Simulation summary

N3Sc2Y (space group P-3m1), +0.5% biaxial strain in the (0001) plane by SevenNet-l3i5 (machine-learned potential) → E_strain 0.738 meV per atom, average in-plane normal stress (+ tensile, − compressive) 1.879 GPa
WMoTe4, sheet, +2.4% biaxial strain in its plane by DFT-PBEsol → E_strain 15.74 meV per atom, mean in-plane 2D stress (positive = tensile) 2.841 N/m